Cu3Ni(OH)6Br2 [No. 166] was studied in r2SCAN+U, where its formation energy relative to the convex hull equals 0.0 meV/atom and its mass density equals 4.31 g/cc.

Within r2SCAN+U, Pb5Cu(SeO3)4Cl4 [C2/c] is found to have a net magnetization of 0.00 Bohr magnetons per atom.

Within DFT (r2SCAN), Nb4Cr2Ga3C3 [No. 15] is found to have a plasma energy of 1.28 eV, a square root of the mean-square Fermi velocity of 1.69 ×10⁵ m/s, an electrical resistivity times electron MFP of 56.6 ×10⁻¹⁶ Ω m², a smallest principal plasma frequency of 1.09 eV, a highest plasma frequency ω_p in any direction of 1.49 eV and a figure of merit ρλ along the optimal transport axis of 48.0 ×10⁻¹⁶ Ω m².

InGeWO6 [No. 102] was studied in r2SCAN+U, where its largest on-site spin moment (sphere-integrated) equals 0.45 μ_B, its average spin splitting within 1 eV below the valence band maximum equals 0.066 eV, its average spin splitting within 1 eV above the conduction band minimum equals 0.10 eV and its min E(other magnetic orders) − min E(altermagnetic orders) equals 3.5 meV per magnetic atom.

NdPt3 [Pm-3m] was studied in DFT (r2SCAN), where its Nd 5d PDOS at E_F (states/eV/Nd atom) equals 0.26 and its Pt 5d PDOS at E_F (states/eV/Pt atom) equals 0.68.

La2NiBi [No. 62] was studied in r2SCAN+rVV10, where its bulk modulus K equals 53 GPa.

Within DFT (r2SCAN), ZrPdP [No. 62] is found to have a real part of the dielectric function at 633 nm of 11 and an ε″(633 nm) of 20.

Within r2SCAN+U, CuMg14CoO16 [No. 47] is found to have an unsigned quadrupole coupling constant (QCC) of Co of 104 MHz and a position of the highest-frequency peak in the cobalt NQR spectrum of 21.9 MHz.